N on O's site in amorphous In-Ga-Zn oxide (In:Ga:Zn = 3:1:2), at an O site originally bonded to In at 2.08 Å, In at 2.09 Å, In at 2.12 Å by r2SCAN meta-GGA (remark: a learned potential made the glass; not checked against measurements, and a related check on crystals missed; one site in one model; in a larger cell the conduction band may take its electrons) => (+1/-1) transition level above the valence band 0.67 eV